Simulation summary

With r2SCAN+U, we obtain for CuPd3O6 (space group Cmmm) an average QTAIM atomic volume of Cu of 9.6 Å3, an average QTAIM atomic volume of Pd of 12.6 Å3 and an average QTAIM atomic volume of O of 10.3 Å3. Calculations on MgMn₅Rh₆ (space group Immm, No. 71) with r²SCAN yield an average QTAIM atomic volume of Mg of 5.0 Å3, an average QTAIM atomic volume of Mn of 10.6 Å3 and an average QTAIM atomic volume of Rh of 18.5 Å3.